Simulation summary

When Ga$_{2}$SnGeS$_{6}$ (space group Fdd2, orthorhombic) is calculated with DFT-LDA, the calculated direct gap E$_{g}$^dir is 1.25 eV.